Computed values

When the gas-phase reaction RhF3 → RhF2 + F is calculated with CCSD(T)//PBE0-D3(BJ) (remark: not checked against measurements; the program warned about an electronic state), the bond dissociation enthalpy (BDE) at 298 K is 238.8 kJ/mol.